Computed values

formula, space group, system, theory, remark, energy of formation [eV]
trigonal Pt2Al3, #164, "neutral vacant Pt site (Va_{Pt}), 45-atom cell, Al-rich", r²SCAN+D3(BJ), doubtful: it includes the strain energy of another functional's geometry, 0.82